Q: What does LDA (VWN) give for the (001) face of Ti2NbN3 [I4/mmm] (thickness t = 6.4 Å) (remark: doubtful: it includes the strain energy of another functional's geometry)?
A: The surface energy γ is 1.9 J m⁻².

Task: estimate the rVV10 result for graphite (C) [P63/mmc].
Answer: theoretical E_gap 0.0 eV
As measured, it has a band gap of 0.0 eV (graphite, 0 K).

Task: estimate the r2SCAN meta-GGA result for the (100) face of lithium indate [I41/amd] (thickness t = 10.8 Å).
Answer: surface energy γ 0.9 J m⁻²

Q: What does PBE+D3(BJ) give for WSSe [P3m1]?
A: The cell parameter a is 3.215 Å and the lattice parameter c is 24.94 Å.

Q: What does DFT (PBE) give for Ag3NbS4 [P-43m]?
A: The mean atomic volume is 28 Å3/atom.

Task: estimate the PBE+D3(BJ) result for Mo_Nb (next to 6 S) in NbSSe [P-6m2] (substitution level 1/8).
Answer: ΔE_sub 0.7 eV

Task: estimate the DFT (PBEsol) result for Rh_i[0] in alpha-Rh2As (24-atom simulation cell).
Answer: DOS within ~0.4 eV of EF 0.400 states/eV per atom

Q: What does DFT (PBEsol) give for Cu_Mn in manganese diboride [P6/mmm] (substitution level 1/8)?
A: The cell parameter a is 2.991 Å, the lattice parameter c is 2.909 Å, the average of the 12 shortest interatomic distances from the doping site is 2.266 Å and the volume change per atom is 1.245 %.

Q: What does DFT (PBEsol) give for Cd3In [R-3m] (remark: doubtful: it relaxed to a cell whose proportions differ from the given one's by over 8%)?
A: The DOS within ~0.2 eV of EF is 0.366 states/eV per atom, the ⟨vF⟩ is 10.79 10⁵ m/s, the G_Hill is 13.08 GPa, the Young's modulus (Voigt–Reuss–Hill average) is 36.52 GPa, the C11 is 76.50 GPa and the C12 is 45.77 GPa.

Task: estimate the r2SCAN meta-GGA result for Vac_Ru[0] in orthorhombic ruthenium diboride (24-atom simulation cell).
Answer: DOS within ~0.4 eV of EF 0.239 states/eV per atom

Q: What does DFT (PBEsol) give for Li substituting for Ni in Cs2NiO2 [I4/mmm] (1 in 5)?
A: The cell parameter a is 4.306 Å, the lattice parameter c is 13.55 Å, the average of the 2 shortest interatomic distances from the doping site is 1.780 Å and the volume change per atom is -0.953 %.

Task: estimate the r2SCAN meta-GGA result for Tl_Sn in Pb3SnS4 [P4/mmm] (substitution level 1/4).
Answer: cell parameter a 4.200 Å, lattice parameter c 11.89 Å, average of the 6 shortest interatomic distances from the doping site 3.123 Å and volume change per atom 0.162 %

Q: What does HSEsol give for As_Se (next to 3 Sb) in a sheet of BiSbSe3 (substitution level 1/21)?
A: The theoretical largest energy gap near the Fermi level is 0.769 eV, the theoretical E_gap (HOMO-LUMO) is 0.095 eV, the total spin moment per cell is 1 Bohr magnetons and the highest spin magnetic moment among all atomic sites is 0.097 Bohr magnetons.

Task: estimate the r2SCAN meta-GGA result for a freestanding sheet of HfSSe [P3m1] (3-layer slab) (remark: doubtful).
Answer: VBM depth below vacuum 5.9 eV

Q: What does RPBE give for the (010) face of Ge2N2O [Cmc21] (thickness t = 8.8 Å) (remark: doubtful: it includes the strain energy of another functional's geometry)?
A: The surface energy γ is 1.3 J m⁻².

Q: What does r2SCAN meta-GGA give for the (100) face of GaAlTeO6 [P-421m] (thickness t = 9.1 Å)?
A: The electron affinity is 6.3 eV.

Task: estimate the DFT-LDA result for the (001) face of α-cristobalite silicon(IV) oxide [P41212] (thickness t = 5.2 Å).
Answer: VBM depth below vacuum 7.9 eV
Measurements on SiO2 (amorphous) find an ionisation energy of 9.4 eV.

Task: estimate the DFT (PBE) result for the (11-20) surface of Fe2SeTe [P-6m2] (4.0 Å film).
Answer: E_vac − EF 4.8 eV

Q: What does DFT-LDA give for a freestanding sheet of scandium trichloride [R-3] (2-layer slab)?
A: The conduction-band effective mass is 1.72 m_e.

Task: estimate the DFT (PBE) result for the (010) surface of Mo2C [Pbcn] (6.1 Å film).
Answer: DOS within ~0.2 eV of EF 0.777 states/eV per atom

Task: estimate the DFT-LDA result for Pb_Al in LaYAl2O6 [R32] (substitution level 1/8) (remark: doubtful: it includes the strain energy of another functional's geometry).
Answer: ΔE_sub 9.2 eV

Task: estimate the WC result for Ga5P2As3 [Imm2].
Answer: conduction-band effective mass 0.06 m_e

Q: What does WC give for WGeSi [P4/mmm] (remark: doubtful: it includes the strain energy of another functional's geometry)?
A: The formation energy from the elements is -0.2 eV atom⁻¹.

Task: estimate the MACE-MPA-0 (machine-learned potential) result for HfTi2VO8 [Pm].
Answer: G_Hill 23.09 GPa, Young's modulus (Voigt–Reuss–Hill average) 64.48 GPa, ν_VRH 0.396, polycrystalline longitudinal elastic wave velocity vl 6.219 km s⁻¹, transverse wave speed cT in a polycrystalline solid 2.578 km s⁻¹ and elastic Debye temperature θD 331.1 K